Computed values

| Crystal | Space group | Case | Theory | Remark | Result | measured |
|---|---|---|---|---|---|---|
| AgSnSb | F4̄3m, cubic | - | HISS | doubtful: so small a gap may close between the k-points | computed VBM–CBM gap 0.1 eV | - |
| Ni₃Ga₇ | Im3̄m, cubic | V_Ga× defect (7-fold site), 40-atom supercell, Ga-rich conditions | SOGGA | doubtful: it includes the strain energy of another functional's geometry | energy of formation 2.3 eV | - |
| Nb2As3 | C2/m | - | HSE | doubtful: it includes the strain energy of another functional's geometry | ΔEf -0.5 eV atom⁻¹ | - |
| Sr₂Ir₄InGe₃ | C222, orthorhombic | Cu_Ge defect (4-fold site), 1 of 9 replaced | r²SCAN | - | density of states within about 0.4 eV of the Fermi energy 0.377 states/eV per atom | - |
| Hf₂NbTe₆ | C2/m, monoclinic | nanosheet, layer count 1 | r²SCAN+D3(BJ) | - | ΔEf -0.7 eV atom⁻¹ | - |
| Zr₄CN₃ | P4/mmm, tetragonal | - | HSE | - | computed VBM–CBM gap 0.0 eV | - |
| PZT 50/50 | P4mm, tetragonal | Liᵢ× defect, 30-atom supercell, elemental reference states | LAK | doubtful: it includes the strain energy of another functional's geometry | energy of formation 0.2 eV | - |
| (001) Au₅Ag₆Cu surface | Immm, orthorhombic | t_film = 18.1 Å | HSE | - | density of states within about 0.2 eV of the Fermi energy 0.221 states/eV per atom | - |
| (112̄0) AlSiCN surface | P3m1, trigonal | t_film = 7.7 Å | HSEsol | - | valence band maximum below the vacuum level 5.8 eV | - |
| Mg2Pb3Se3S2 | Imm2 | - | GGA-PBEsol | - | electron effective mass 0.24 m₀ | - |
| cubic triniobium tin | - | Au_Sn defect, 1 of 8 replaced | r²SCAN | - | substitution energy E_sub 0.6 eV | - |
| UReB₃ | P6₃/mmc, hexagonal | Hf_U defect, 1 of 6 replaced | r²SCAN | - | substitution energy E_sub 0.0 eV | - |
| SrGa₂Al | Pnma, orthorhombic | Sn_Al defect, 1 of 8 replaced | rev-vdW-DF2 | - | density of states within about 0.4 eV of the Fermi energy 0.297 states/eV per atom | - |
| (100) V₃PtN surface | C2/m, monoclinic | t_film = 17.6 Å | HSE | - | E_vac − EF 4.9 eV | - |
| MnFe₃PtNi₃ | P4mm, tetragonal | - | r²SCAN | - | computed VBM–CBM gap 0.0 eV | - |
| Ba2LaRuO6 | R-3 | neutral La-on-Ba antisite, 30-atom cell | r²SCAN+rVV10 | not the ground state | total magnetic moment per cell 8 μ_B; maximum site-projected spin moment 1.715 μ_B | - |
| CmO₂ | Fm3̄m, cubic | Ta_Cm defect, 1 of 8 replaced | r²SCAN | doubtful | density of states within about 0.4 eV of the Fermi energy 0.487 states/eV per atom; spin polarization near EF 99.99 % | - |
| (010) Pb₃SnS₄ surface | C2/m, monoclinic | t_film = 10.4 Å | HSE | doubtful: it includes the strain energy of another functional's geometry | surface energy per unit area 0.4 J/m² | - |
| La₃RhO₇ | Cmcm, orthorhombic | - | HSE | - | net spin moment 0.2 μB/atom | - |
| V₅Ga₂Si | Fmmm, orthorhombic | v_Si× defect, 32-atom supercell, elemental reference states | GGA-PBEsol | - | energy of formation 4.8 eV | - |
| Ba₂ZnH₆ | Fmmm, orthorhombic | - | OFR2 | - | computed VBM–CBM gap 1.9 eV | - |
| Ta2SnO6 | C2/m | (010) surface, 3.8 Å film | mBEEF | - | computed VBM–CBM gap 2.2 eV | - |
| Sc₂Ru₃In | Cmmm, orthorhombic | - | v2-sregTM | - | density of states within about 0.4 eV of the Fermi energy 0.937 states/eV per atom | - |
| Mn₂Ga₅ | P4/mbm, tetragonal | - | r²SCAN | - | cell parameter a 8.798 Å; cell length c 2.692 Å | a = 8.8, c = 2.69 Å (κ, Hg5Mn2 type) |